{"formula": "single quintuple layer of In2SSe2 in the α-In2Se3 type with S-In-Se-In-Se atomic sheets from the bottom", "case": "reversed form, fourfold metal above, in the cell of the polar form with fourfold metal below", "xc": "HSE06 on r2SCAN+rVV10 geometries", "remark": "not checked against measurements", "VBM with respect to the top-side vacuum level (at 0.30 of the way from Γ to M) [eV]": -5.720, "zone-center conduction-band minimum (CBM) measured from the upper-surface vacuum level [eV]": -3.896}
{"formula": "PtSe2-supported SnSSe layer (S-Sn-Se upward) in AbC BaC registry", "case": "registry given bottom first, anions in caps, strained to a shared lattice constant a", "xc": "r2SCAN+rVV10", "remark": "not checked against measurements", "energy of the top of the valence band measured from the vacuum level on the upper side, at 0.34 of the distance from Γ to K [eV]": -5.704, "layer 1 character of the valence-band maximum (bottom layer = 1) [%]": 89, "layer 2 character of the valence-band maximum (bottom layer = 1) [%]": 11, "conduction band edge at M with respect to the vacuum level above the slab [eV]": -5.030, "CBM weight on layer 1 from the bottom [%]": 5, "CBM weight on layer 2 from the bottom [%]": 95}
{"formula": "a bilayer of ZrSSe (Se-Zr-S from the bottom) on SnS2 in AbC AcB stacking", "case": "sites lettered from the bottom, anions in capitals, strained to a common lattice", "xc": "HSE06 on r2SCAN+rVV10 geometries", "remark": "not checked against measurements", "valence band maximum at the Γ point with respect to the top-surface vacuum level [eV]": -6.338, "layer 1 character of the valence-band maximum (bottom layer = 1) [%]": 0.00, "layer 2 character of the valence-band maximum (bottom layer = 1) [%]": 100, "conduction band edge at M with respect to the vacuum level above the slab [eV]": -5.091, "CBM weight on layer 1 from the bottom [%]": 26, "CBM weight on layer 2 from the bottom [%]": 74}
{"formula": "α-In2Se3-type monolayer of AlGaS2Se with S-Al-Se-Ga-S stacking from the bottom", "case": "relaxed from a polar start, tetrahedral metal below and octahedral metal above", "xc": "r2SCAN+rVV10", "remark": "not checked against measurements; another form is lower than the polar one", "VBM with respect to the top-side vacuum level (at 0.08 of the way from Γ to M) [eV]": -6.491, "conduction band edge at M with respect to the vacuum level above the slab [eV]": -5.171}
{"formula": "single-layer ZrS2 stacked on polar single-layer CuGaP2Se6", "case": "cells: √3×√3 on 1×1, rotation: 30°, strained to fit: polar layer, its dipole: away from ZrS2, its contact side: without Cu", "xc": "rev-vdW-DF2", "remark": "not checked against measurements", "E_VBM − E_vac (top side) [eV]": -5.991, "conduction band minimum relative to the top vacuum level [eV]": -5.503}
{"formula": "AcBbA BcCaB configuration of double-layer In2S3 (α-In2Se3 structure type, inner cations tetrahedral, outer cations octahedral)", "case": "+2% in-plane biaxial strain, sites labeled bottom to top, uppercase for anions and lowercase for cations", "xc": "optB86b-vdW", "remark": "not checked against measurements; a layer's own planes slip at some shifts, so it may keep its form only by symmetry", "E_VBM − E_vac (top side) [eV]": -7.196, "conduction band minimum relative to the top vacuum level [eV]": -6.340}
{"formula": "6-layer stack of BN in Ab Bc Ca Bc Ca Ab stacking", "case": "stacking listed bottom to top, anions in uppercase", "xc": "rev-vdW-DF2 with spin-orbit coupling", "remark": "not checked against measurements", "VBM at K relative to the vacuum level above [eV]": -5.622, "layer 1 character of the valence-band maximum (bottom layer = 1) [%]": 100, "layer 2 character of the valence-band maximum (bottom layer = 1) [%]": 0.00, "layer 3 character of the valence-band maximum (bottom layer = 1) [%]": 0.00, "layer 4 character of the valence-band maximum (bottom layer = 1) [%]": 0.00, "layer 5 character of the valence-band maximum (bottom layer = 1) [%]": 0.00}
{"formula": "bilayer of boron phosphide on MoSSe (Se-Mo-S from the bottom) in AbA Cb stacking", "case": "registry given bottom first, anions in caps, strained to a shared lattice constant a", "xc": "r2SCAN+rVV10", "remark": "not checked against measurements", "VBM at K relative to the vacuum level above [eV]": -5.389, "layer 1 character of the valence-band maximum (bottom layer = 1) [%]": 10, "layer 2 character of the valence-band maximum (bottom layer = 1) [%]": 90, "E_CBM(K) − E_vac (top side) [eV]": -4.270, "CBM weight on layer 1 from the bottom [%]": 35, "CBM weight on layer 2 from the bottom [%]": 65}
{"formula": "AbC BaC-stacked antiparallel heterobilayer of CdCl2 on ZrSe2", "case": "registry given bottom first, anions in caps, strained to a shared lattice constant a", "xc": "DFT-LDA", "remark": "not checked against measurements", "E_VBM − E_vac (top side) [eV]": -5.650, "conduction band minimum relative to the top vacuum level [eV]": -5.367}
{"formula": "bilayer of α-In2Se3-type In2Te3 (fourfold side down) on α-In2Se3-type In2Te3 (fourfold side up) in AcBbA BaAcB stacking", "case": "stacking listed bottom to top, anions in uppercase", "xc": "rev-vdW-DF2 with spin-orbit coupling", "remark": "not checked against measurements", "valence band maximum at the Γ point with respect to the top-surface vacuum level [eV]": -5.467, "layer 1 character of the valence-band maximum (bottom layer = 1) [%]": 50, "layer 2 character of the valence-band maximum (bottom layer = 1) [%]": 50, "zone-center conduction-band minimum (CBM) measured from the upper-surface vacuum level [eV]": -5.187, "CBM weight on layer 1 from the bottom [%]": 50, "CBM weight on layer 2 from the bottom [%]": 50}
{"formula": "one monolayer of Pb2STe in the SnS structure type, oriented with Pb,S above and Pb,Te below", "case": "structure relaxed starting from a polar configuration", "xc": "DFT-LDA", "remark": "not checked against measurements", "E_VBM − E_vac (top side) [eV]": -4.331, "conduction band minimum relative to the top vacuum level [eV]": -3.465}
{"formula": "monolayer AlSe (GaSe type) on monolayer ZrS2, parallel-stacked, AbC BccB", "case": "registry given bottom first, anions in caps, strained to a shared lattice constant a", "xc": "rev-vdW-DF2 with spin-orbit coupling", "remark": "not checked against measurements", "energy of the top of the valence band measured from the vacuum level on the upper side, at 0.25 of the distance from Γ to K [eV]": -6.028, "layer 1 character of the valence-band maximum (bottom layer = 1) [%]": 13, "layer 2 character of the valence-band maximum (bottom layer = 1) [%]": 87, "conduction band edge at M with respect to the vacuum level above the slab [eV]": -5.348, "CBM weight on layer 1 from the bottom [%]": 99, "CBM weight on layer 2 from the bottom [%]": 1}
{"formula": "a bilayer of GaSe-type GaInS2 (S-In-Ga-S from the bottom) on ZrS2 in AbC AccA stacking", "case": "sites lettered from the bottom, anions in capitals, strained to a common lattice", "xc": "DFT-LDA", "remark": "not checked against measurements", "E_VBM − E_vac (top side) [eV]": -6.103, "conduction band minimum relative to the top vacuum level [eV]": -5.125}
{"formula": "ZrSe2-supported SnSSe layer (S-Sn-Se upward) in AbC AcB registry", "case": "registry given bottom first, anions in caps, strained to a shared lattice constant a", "xc": "r2SCAN+rVV10", "remark": "not checked against measurements", "valence band maximum at the Γ point with respect to the top-surface vacuum level [eV]": -5.620, "layer 1 character of the valence-band maximum (bottom layer = 1) [%]": 100, "layer 2 character of the valence-band maximum (bottom layer = 1) [%]": 0.00, "conduction band edge at M with respect to the vacuum level above the slab [eV]": -5.130, "CBM weight on layer 1 from the bottom [%]": 1, "CBM weight on layer 2 from the bottom [%]": 99}
{"formula": "3-layer stack of α-In2Se3-type Ga2Se3 (fourfold side down) in AbBcA BaAcB AbBcA stacking", "case": "stacking listed bottom to top, anions in uppercase", "xc": "rev-vdW-DF2", "remark": "not checked against measurements; rough, as the gap is nearly or fully closed", "E_VBM − E_vac (top side) [eV]": -6.183, "conduction band minimum relative to the top vacuum level [eV]": -6.329}
{"formula": "PtSSe (S-Pt-Se from the bottom) on SnS2 bilayer in AbC BcA stacking", "case": "registry given bottom first, anions in caps, strained to a shared lattice constant a", "xc": "DFT-LDA", "remark": "not checked against measurements", "E_VBM − E_vac (top side) [eV]": -5.503, "conduction band minimum relative to the top vacuum level [eV]": -4.764}